{"formula": "W4S3Se5", "sg": "P3m1", "case": "+1% biaxial strain in the (0001) plane", "xc": "optB88-vdW", "computed band gap [eV]": 0.57}
{"formula": "tetragonal Sr₂RuNbO₆", "sg": "P4/mmm", "case": "[110] axis strained uniaxially by +2%", "xc": "r2SCAN meta-GGA", "magnetic moment [μB per atom]": 0.12}
{"formula": "cubic PbNbO₃", "sg": "Pm3̄m", "xc": "DFT (PBE)", "formation energy [eV per atom]": -1.99}
{"formula": "V2MnCoAs2", "sg": "R3m", "case": "-4.5% biaxial strain in the (11-20) plane", "xc": "HSEsol", "computed band gap [eV]": 0.91}